HfIr (space group Pmma, No. 51) was studied in vdW-DF3-opt1, where its density of states within about 0.2 eV of the Fermi level equals 0.624 states/eV per atom and its mean Fermi velocity equals 5.815 10⁵ m/s.
ScAg$_{2}$Sb (space group P4/mmm, No. 123) was studied in PET-OMAD-S (machine-learned potential), where its lowest optical phonon at the zone centre (negative if imaginary) equals 57.63 cm⁻¹.
AuZn$_{5}$ (space group P$\bar{6}$2m, No. 189) (under 5 GPa pressure) was studied in GGA-PBEsol (remark: without LO-TO splitting), where its top optical phonon equals 225 cm⁻¹.
Mg$_{2}$La$_{2}$Pd (space group I4/mmm, No. 139) (under biaxial strain of +1.5% in the (001) plane) was studied in r2SCAN meta-GGA, where its strain normal to the (001) plane equals -1.579 %.
Sc6O (space group P-31m) was studied in optB88-vdW, where its density of states within about 0.2 eV of the Fermi level equals 1.507 states/eV per atom.
Within HSE06 hybrid DFT, ordered MgSb$_{1.5}$As$_{0.5}$ (space group C2, No. 5) is found to have a lattice constant a of 9.520 Å, a lattice constant b of 8.680 Å, a lattice constant c of 4.900 Å, a density of 4.642 g/cm³, a mean distance to the nearest neighbour of 2.688 Å and a β of the conventional cell of 120.3 °.
anti-Ruddlesden–Popper Ca$_{4}$As$_{2}$O was studied in r2SCAN meta-GGA, where its bulk modulus equals 62 GPa.
Within GGA-PBEsol, Ag2ScBO4 (space group I-4) is found to have a shear modulus (Hill average) of 10.69 GPa, a Young's modulus (Hill average) of 31.26 GPa, an elastic constant C11 of 160.7 GPa, an elastic constant C12 of 124.8 GPa and an elastic constant C13 of 123.0 GPa.